Computed values

[DFT-r2SCAN] sodium holmium thulium sulfide Na3HoTm2S6 (C2/m): hole effective mass along a = 0.68 m₀, b-axis hole effective mass = 0.69 m₀, out-of-plane hole effective mass (⊥ ab) = 3.6 m₀